Simulation summary

Task: estimate the ωB97X-D3(BJ) result for gaseous MnI(CO)3 (name: tricarbonyliodomanganese) (remark: a ground state's spin is unsure).
Answer: R_Mn–I 2.432 Å, Mn–C interatomic distance (central atom to ligand) 1.815 Å, bond angle ∠(C–Mn–C) 91 degrees, smallest C–Mn–I bond angle 123 degrees and widest angle at manganese between Mn–C and Mn–I bonds 126 degrees